{"compound": "monoclinic Mg2Rh4Ga3", "space_group": "C2/m, #12", "method": "DFT (r2SCAN)", "density of states at the Fermi level [per eV per atom]": 0.29}
{"compound": "monoclinic Sr2DyPuO6", "space_group": "P21/c, #14", "method": "r2SCAN+U", "non-4f contribution to the total magnetic moment [μB per formula unit]": 0.00}
{"compound": "tetragonal CsSrNp2O7", "space_group": "P4/mmm, #123", "method": "hybrid DFT (HSE06)", "computed energy band gap [eV]": 2.2}
{"compound": "triclinic C9H22ClNO6", "space_group": "P-1, #2", "method": "r2SCAN+rVV10", "electron effective mass [m₀]": 1.90}
{"compound": "trigonal AgC2N3", "space_group": "P3121, #152", "method": "r2SCAN+rVV10", "4d orbital population per Ag atom (occupied states)": 9.8, "barycentre of the filled part of the Ag 4d band referenced to the valence band edge Ev [eV]": -2.15, "2p orbital population per C atom (occupied states)": 2.1, "barycentre of the filled part of the C 2p band referenced to the valence band edge Ev [eV]": -5.03, "2p orbital population per N atom (occupied states)": 3.9, "barycentre of the filled part of the N 2p band referenced to the valence band edge Ev [eV]": -4.03}
{"compound": "La3Ga4Al7", "space_group": "C2/m", "method": "DFT (r2SCAN)", "La 5d contribution to N(EF) in states per eV per La atom": 0.32, "La 4f contribution to N(EF) in states per eV per La atom": 0.096, "Ga 4s contribution to N(EF) in states per eV per Ga atom": 0.046, "Ga 4p contribution to N(EF) in states per eV per Ga atom": 0.15, "Al 3p contribution to N(EF) in states per eV per Al atom": 0.14}
{"compound": "tetragonal HfAu8", "space_group": "I4/mmm, #139", "method": "DFT (r2SCAN)", "C11 [GPa]": 167, "C12 [GPa]": 136, "C13 [GPa]": 141, "C33 [GPa]": 176, "C44 [GPa]": 31.3, "C66 [GPa]": 22.4}
{"compound": "trigonal LaYTeO6", "space_group": "P-31c, #163", "method": "DFT (r2SCAN)", "modulus of rigidity (G) [GPa]": 53.7, "Young's modulus of elasticity [GPa]": 141, "Poisson's ratio": 0.31, "volumetric mass density [g cm⁻³]": 5.58, "bulk modulus B [GPa]": 116, "universal elastic anisotropy (AU)": 0.69}
{"compound": "Na2MgAlF7", "space_group": "Imma", "method": "DFT (r2SCAN)", "energy offset between the first and second valence bands [eV]": 0.00}
{"compound": "Mg2Pt", "space_group": "Pnma", "method": "DFT (r2SCAN)", "computed energy band gap [eV]": 0.0}
{"compound": "tetragonal Na2LiPSe4", "space_group": "I-4, #82", "method": "r2SCAN+rVV10 shifted to the HSE06 gap", "computed absorption onset relative to the band gap [eV]": 0.57, "direct absorption onset at α = 10 μm⁻¹ [eV]": 4.01, "optical absorption coefficient for vertical transitions at a wavelength of 589 nm [per μm]": 0.00, "ideal solar conversion efficiency of a 0.5 micron thick PV cell without phonon-assisted absorption [%]": 6.7}
{"compound": "tetragonal LaI2", "space_group": "I4/mmm, #139", "method": "r2SCAN+rVV10", "remark": "metallic, and in good metals electrons carry most of the heat", "bulk-to-shear modulus ratio": 1.46, "longitudinal wave velocity [km s⁻¹]": 2.87, "sound velocity vT (shear mode) [km s⁻¹]": 1.72, "average elastic wave velocity vm [km s⁻¹]": 1.90, "characteristic Debye temperature Θ [K]": 171, "κph,min [W/mK]": 0.32}